Simulation summary

When intermetallic Zr₂RhCu(100) surface (No. 11) is calculated with r2SCAN+rVV10, the E_surf is 1.84 J m⁻².